Computed values

At the r²SCAN+rVV10 level, hydroxylated monoclinic ZrO2(001), with 7.5 bridging OH per nm², after adsorbing 5.6 HF per nm² (1.07 nm² cell) (remark: a lower structure may exist; a rebuilt layer, which a real surface needn't reach) shows an avg. Bader partial charge, added H on 1 O of 0.64 e and a d_H-O (avg.), added H bound to 1 O of 0.975 angstrom.